{"compound": "NaYAgIn", "space_group": "P4mm", "system": "(110) surface, 7.7 Å film", "method": "GGA-PBE", "surface energy σ [J/m2]": 0.64}
{"compound": "Si2CGe(100) surface", "space_group": "No. 31", "system": "10.1 Å thick", "method": "r²SCAN", "remark": "doubtful: it includes the strain energy of another functional's geometry", "surface energy σ [J/m2]": 1.06}
{"compound": "barium nitride (BaN2)", "space_group": "No. 15", "system": "(010) facet, 4.4 Å thick", "method": "GGA-PBEsol", "surface energy σ [J/m2]": 0.71}
{"compound": "zirconium gallium antimonide (Zr2GaSb)", "space_group": "No. 38", "system": "(010) facet, 5.8 Å thick", "method": "GGA-PBEsol", "surface energy σ [J/m2]": 1.87}